Calculated properties

Within r²SCAN+rVV10 shifted to the HSE06 gap, C24H22Cl2N4O6 [P-1, no. 2] is found to have a refractive index at long wavelengths of 1.84, an electronic permittivity of 3.38, a refractive index at 589 nm of 1.92, a birefringence at long wavelengths of 0.371, a birefringence at 589 nm of 0.479 and an onset of direct absorption at 1 per μm of 3.12 eV. LaFeAl11 [C2/m, no. 12] was studied in r2SCAN meta-GGA, where its electrons per atom (filled shells, La 5d) equals 2.5, its band centre from the Fermi level (filled shells, La 5d) equals -2.71 eV, its electrons per atom (filled shells, La 4f) equals 0.2, its band centre from the Fermi level (filled shells, La 4f) equals -1.29 eV, its electrons per atom (filled shells, Fe 3d) equals 7.0 and its band centre from the Fermi level (filled shells, Fe 3d) equals -2.21 eV. Er2CI2 [P-3m1, no. 164] was studied in r²SCAN+rVV10, where its hole mass (in the ab plane) equals 0.51 m_e and its hole mass (along c) equals 3.2 m_e. Within r2SCAN meta-GGA, YScRhPt [P4mm, no. 99] is found to have a plasma frequency of 5.61 eV, a rms Fermi velocity of 6.66 ×10⁵ m/s, a resistivity times mean free path of 11.2 ×10⁻¹⁶ Ω m², a lowest plasma frequency of 5.21 eV, a highest plasma frequency of 6.35 eV and a resistivity times mean free path along best axis of 9.21 ×10⁻¹⁶ Ω m². MnTiS3 [R-3, no. 148] was studied in r²SCAN shifted to the HSE06 gap, where its refractive index at long wavelengths equals 3.71, its electronic permittivity equals 13.7, its refractive index at 589 nm equals 4.52, its birefringence at long wavelengths equals 0.142, its birefringence at 589 nm equals 0.216 and its onset of direct absorption at 1 per μm equals 1.54 eV. Ca2IrGa3 [R-3m, no. 166] was studied in r2SCAN meta-GGA, where its mean interband ε2 from 800 to 2500 nm equals 32. Ta3MnFe2 [Cmmm, no. 65] was studied in r2SCAN meta-GGA, where its mean Bader charge (Ta) equals 0.79 e, its mean Bader charge (Mn) equals -0.75 e and its mean Bader charge (Fe) equals -0.82 e. Within r²SCAN+U shifted to the HSE06 gap, SrV3O7 [Pnma] is found to have an onset of direct absorption at 1 per μm of 3.87 eV, a computed onset above band gap of 0.12 eV, an onset of direct absorption at 10 per μm of 6.43 eV, a direct absorption at 589 nm of 0.00 per μm and an efficiency of an ideal solar cell 0.5 μm thick by direct absorption of 0.1 %.